Relaxed structures from a DFT study of the reaction H2O(g) → OH* + H* (dissociative adsorption; OH goes to the In atom and H to the As atom) at a threefold atom at the trench's edge and the dimer atom that it bears (bare In and bare As) on clean InAs(001)-β2(2×4)

They can include metastable forms and reference structures, such as a clean host or a free molecule. Learned potentials proposed many of the starting structures, and made any amorphous part.

A slab (As56H26In44O), relaxed in r2SCAN+rVV10 with the first 56 atoms held:
127
Lattice="17.2042 0 0 0 17.2042 0 0 0 25" pbc="T T F"
H 0.987 0 6
H 3.314 0 6
H 7.615 0 6
H 9.589 0 6
H 11.916 0 6
H 16.217 0 6
H 3.314 4.301 6
H 5.288 4.301 6
H 7.615 4.301 6
H 11.916 4.301 6
H 13.89 4.301 6
H 16.217 4.301 6
H 0.987 8.602 6
H 3.314 8.602 6
H 7.615 8.602 6
H 9.589 8.602 6
H 11.916 8.602 6
H 16.217 8.602 6
H 3.314 12.903 6
H 5.288 12.903 6
H 7.615 12.903 6
H 11.916 12.903 6
H 13.89 12.903 6
H 16.217 12.903 6
As 2.15 0 6.994
As 6.452 0 6.994
As 10.753 0 6.994
As 15.054 0 6.994
As 2.15 4.301 6.994
As 6.452 4.301 6.994
As 10.753 4.301 6.994
As 15.054 4.301 6.994
As 2.15 8.602 6.994
As 6.452 8.602 6.994
As 10.753 8.602 6.994
As 15.054 8.602 6.994
As 2.15 12.903 6.994
As 6.452 12.903 6.994
As 10.753 12.903 6.994
As 15.054 12.903 6.994
In 2.15 2.15 8.514
In 6.452 2.15 8.514
In 10.753 2.15 8.514
In 15.054 2.15 8.514
In 2.15 6.452 8.514
In 6.452 6.452 8.514
In 10.753 6.452 8.514
In 15.054 6.452 8.514
In 2.15 10.753 8.514
In 6.452 10.753 8.514
In 10.753 10.753 8.514
In 15.054 10.753 8.514
In 2.15 15.054 8.514
In 6.452 15.054 8.514
In 10.753 15.054 8.514
In 15.054 15.054 8.514
As 12.896 2.11 9.967
As 4.325 2.178 10.028
As 0.046 2.253 9.973
As 8.621 2.254 10.019
As 8.621 6.342 10.023
As 4.326 6.42 10.03
As 12.897 10.711 9.969
As 4.325 10.783 10.026
As 0.049 10.855 9.964
As 8.621 10.857 10.018
As 4.326 15.028 10.031
As 8.621 14.955 10.022
As 17.19 6.414 10.132
As 12.971 6.452 10.132
As 12.972 15.033 10.13
As 17.192 15.008 10.13
In 8.699 0.006 11.365
In 8.695 8.601 11.351
In 4.392 0.001 11.469
In 13.3 0.061 11.543
In 17.009 0.113 11.47
In 4.385 8.603 11.46
In 16.982 8.727 11.476
In 13.127 4.19 11.59
In 4.443 4.298 11.637
In 13.326 8.68 11.561
In 13.162 12.775 11.603
In 4.441 12.903 11.635
In 17.162 4.232 11.707
In 8.669 4.293 11.709
In 17.142 12.824 11.706
In 8.676 12.904 11.7
As 2.098 8.612 12.84
As 6.569 8.603 12.847
As 10.944 8.613 12.794
As 10.941 17.197 12.79
As 2.106 0.01 12.856
As 6.575 0.006 12.858
As 15.172 0.907 13.23
As 15.108 3.413 13.225
As 2.263 4.296 13.218
As 10.873 4.3 13.205
As 2.259 12.902 13.208
As 10.883 12.891 13.214
As 6.538 4.291 13.334
As 15.177 9.512 13.262
As 15.121 12.014 13.255
As 6.542 12.904 13.327
In 2.922 1.987 14.348
In 2.902 6.621 14.32
In 10.206 6.617 14.297
In 2.901 10.591 14.335
In 10.195 10.587 14.323
In 2.912 15.214 14.327
In 10.196 15.209 14.306
In 10.424 1.972 14.429
In 6.559 6.689 14.644
In 6.607 1.899 14.68
In 6.559 10.508 14.652
In 6.576 15.3 14.658
H 13.181 1.283 15.007
H 13.112 2.799 15.098
O 12.618 2 15.348
As 8.656 7.349 16.237
As 4.468 7.36 16.238
As 4.47 9.843 16.247
As 4.477 15.956 16.244
As 4.491 1.237 16.253
As 8.698 1.253 16.253
As 8.648 9.831 16.251
As 8.674 15.971 16.252

A slab (As56H26In44O), relaxed in r2SCAN+rVV10 with the first 56 atoms held:
127
Lattice="17.2042 0 0 0 17.2042 0 0 0 25" pbc="T T F"
H 0.987 0 6
H 3.314 0 6
H 7.615 0 6
H 9.589 0 6
H 11.916 0 6
H 16.217 0 6
H 3.314 4.301 6
H 5.288 4.301 6
H 7.615 4.301 6
H 11.916 4.301 6
H 13.89 4.301 6
H 16.217 4.301 6
H 0.987 8.602 6
H 3.314 8.602 6
H 7.615 8.602 6
H 9.589 8.602 6
H 11.916 8.602 6
H 16.217 8.602 6
H 3.314 12.903 6
H 5.288 12.903 6
H 7.615 12.903 6
H 11.916 12.903 6
H 13.89 12.903 6
H 16.217 12.903 6
As 2.15 0 6.994
As 6.452 0 6.994
As 10.753 0 6.994
As 15.054 0 6.994
As 2.15 4.301 6.994
As 6.452 4.301 6.994
As 10.753 4.301 6.994
As 15.054 4.301 6.994
As 2.15 8.602 6.994
As 6.452 8.602 6.994
As 10.753 8.602 6.994
As 15.054 8.602 6.994
As 2.15 12.903 6.994
As 6.452 12.903 6.994
As 10.753 12.903 6.994
As 15.054 12.903 6.994
In 2.15 2.15 8.514
In 6.452 2.15 8.514
In 10.753 2.15 8.514
In 15.054 2.15 8.514
In 2.15 6.452 8.514
In 6.452 6.452 8.514
In 10.753 6.452 8.514
In 15.054 6.452 8.514
In 2.15 10.753 8.514
In 6.452 10.753 8.514
In 10.753 10.753 8.514
In 15.054 10.753 8.514
In 2.15 15.054 8.514
In 6.452 15.054 8.514
In 10.753 15.054 8.514
In 15.054 15.054 8.514
As 12.898 2.095 9.965
As 4.325 2.18 10.027
As 0.048 2.253 9.968
As 8.621 2.261 10.019
As 8.621 6.347 10.02
As 4.326 6.423 10.031
As 12.899 10.73 9.962
As 0.047 10.847 9.97
As 4.325 10.776 10.028
As 8.619 10.86 10.014
As 4.326 15.021 10.03
As 8.621 14.953 10.021
As 12.967 6.44 10.129
As 17.193 6.411 10.127
As 12.975 15.045 10.144
As 17.188 15.012 10.139
In 8.696 0.005 11.353
In 8.684 8.604 11.35
In 4.382 -0.001 11.46
In 16.975 0.128 11.483
In 4.385 8.6 11.471
In 13.299 8.685 11.528
In 16.995 8.714 11.477
In 13.33 0.074 11.571
In 13.134 4.167 11.582
In 4.443 4.3 11.638
In 13.164 12.782 11.613
In 4.438 12.897 11.636
In 17.153 4.232 11.701
In 8.671 4.305 11.708
In 17.133 12.817 11.711
In 8.674 12.903 11.7
As 2.095 0.007 12.842
As 10.93 8.632 12.759
As 6.568 17.202 12.847
As 10.943 17.199 12.797
As 2.101 8.605 12.859
As 6.572 8.594 12.856
As 15.111 3.45 13.235
As 2.263 4.3 13.215
As 10.88 4.28 13.197
As 15.159 9.474 13.246
As 2.256 12.894 13.209
As 10.881 12.9 13.215
As 15.171 0.942 13.274
As 6.541 4.303 13.333
As 15.114 11.983 13.271
As 6.541 12.895 13.327
In 2.904 1.985 14.336
In 10.207 1.979 14.317
In 2.933 6.614 14.329
In 2.916 10.589 14.343
In 10.199 10.592 14.316
In 2.898 15.215 14.316
In 10.194 15.214 14.31
In 10.437 6.634 14.372
In 6.558 15.291 14.647
In 6.56 1.905 14.651
In 6.621 6.694 14.671
In 6.584 10.499 14.663
H 13.268 7.413 14.839
H 13.247 5.87 14.929
O 12.741 6.663 15.155
As 4.472 1.23 16.247
As 8.653 1.237 16.247
As 8.731 7.325 16.23
As 4.502 7.358 16.241
As 4.465 15.951 16.235
As 8.649 15.958 16.246
As 4.491 9.844 16.252
As 8.683 9.811 16.256

A slab (As56H26In44O), relaxed in r2SCAN+rVV10 with the first 56 atoms held:
127
Lattice="17.2042 0 0 0 17.2042 0 0 0 25" pbc="T T F"
H 0.987 0 6
H 3.314 0 6
H 7.615 0 6
H 9.589 0 6
H 11.916 0 6
H 16.217 0 6
H 3.314 4.301 6
H 5.288 4.301 6
H 7.615 4.301 6
H 11.916 4.301 6
H 13.89 4.301 6
H 16.217 4.301 6
H 0.987 8.602 6
H 3.314 8.602 6
H 7.615 8.602 6
H 9.589 8.602 6
H 11.916 8.602 6
H 16.217 8.602 6
H 3.314 12.903 6
H 5.288 12.903 6
H 7.615 12.903 6
H 11.916 12.903 6
H 13.89 12.903 6
H 16.217 12.903 6
As 2.15 0 6.994
As 6.452 0 6.994
As 10.753 0 6.994
As 15.054 0 6.994
As 2.15 4.301 6.994
As 6.452 4.301 6.994
As 10.753 4.301 6.994
As 15.054 4.301 6.994
As 2.15 8.602 6.994
As 6.452 8.602 6.994
As 10.753 8.602 6.994
As 15.054 8.602 6.994
As 2.15 12.903 6.994
As 6.452 12.903 6.994
As 10.753 12.903 6.994
As 15.054 12.903 6.994
In 2.15 2.15 8.514
In 6.452 2.15 8.514
In 10.753 2.15 8.514
In 15.054 2.15 8.514
In 2.15 6.452 8.514
In 6.452 6.452 8.514
In 10.753 6.452 8.514
In 15.054 6.452 8.514
In 2.15 10.753 8.514
In 6.452 10.753 8.514
In 10.753 10.753 8.514
In 15.054 10.753 8.514
In 2.15 15.054 8.514
In 6.452 15.054 8.514
In 10.753 15.054 8.514
In 15.054 15.054 8.514
As 12.898 2.111 9.97
As 0.049 2.245 9.965
As 4.326 2.182 10.027
As 8.621 2.269 10.02
As 8.62 6.346 10.018
As 4.326 6.425 10.031
As 12.899 10.732 9.961
As 0.046 10.838 9.974
As 4.325 10.777 10.029
As 8.617 10.871 10.011
As 4.326 15.023 10.03
As 8.621 14.961 10.022
As 12.969 6.429 10.133
As 17.192 6.401 10.13
As 12.973 15.046 10.141
As 17.19 15.001 10.135
In 8.668 8.609 11.333
In 8.7 0.015 11.354
In 4.386 0.002 11.46
In 16.98 0.114 11.473
In 4.38 8.601 11.472
In 13.298 8.679 11.519
In 16.989 8.704 11.481
In 13.331 0.077 11.558
In 13.153 4.169 11.618
In 4.446 4.302 11.636
In 13.161 12.785 11.611
In 4.436 12.9 11.635
In 17.143 4.217 11.704
In 8.688 4.31 11.715
In 17.132 12.81 11.711
In 8.673 12.912 11.699
As 10.916 8.647 12.734
As 2.098 0.008 12.839
As 6.571 0.003 12.847
As 10.948 0.014 12.797
As 2.095 8.606 12.862
As 6.568 8.599 12.856
As 2.263 4.3 13.208
As 10.891 4.306 13.215
As 15.147 9.476 13.247
As 2.255 12.896 13.211
As 10.88 12.912 13.214
As 15.18 0.909 13.263
As 15.127 3.412 13.258
As 6.547 4.306 13.329
As 15.109 11.984 13.271
As 6.539 12.902 13.327
In 2.905 1.987 14.331
In 10.212 1.998 14.321
In 2.929 6.61 14.325
In 2.915 10.591 14.343
In 10.19 10.601 14.303
In 2.901 15.219 14.316
In 10.196 15.231 14.304
In 10.412 6.668 14.36
In 6.562 1.912 14.65
In 6.559 15.299 14.649
In 6.613 6.695 14.667
In 6.579 10.506 14.66
H 13.177 7.713 14.827
O 12.679 6.966 15.192
H 12.968 6.859 16.105
As 4.473 1.239 16.244
As 8.654 1.246 16.247
As 8.719 7.34 16.23
As 4.496 7.354 16.239
As 4.465 15.96 16.237
As 8.653 15.967 16.245
As 4.488 9.84 16.25
As 8.682 9.826 16.253
